We ran DFT (PBEsol) on PbCdS2 in P3m1, No. 156 (remark: doubtful) and found that its hole mass (harmonic mean over directions) is 0.729 m_e. We ran DFT (PBEsol) on Pb2Si2CGe3 in Cmm2, No. 35 (in the Sn2Si2CGe3 lattice) and found that its density of states within about 0.2 eV of the Fermi level is 0.272 states/eV per atom. We ran r2SCAN meta-GGA on ordered Hg0.4Cd0.6S0.6Te0.4 in R3m, No. 160 and found that its density is 6.176 g/cm³, its mean distance to the nearest neighbour is 2.605 Å, its lattice constant a is 4.354 Å, its lattice constant c is 53.54 Å and its mean distance from the Hg site to its 4 nearest neighbours is 2.700 Å. When HfNF in R-3m, No. 166 is calculated with SevenNet-0 (machine-learned potential), the volume is 11.6 Å³ per atom.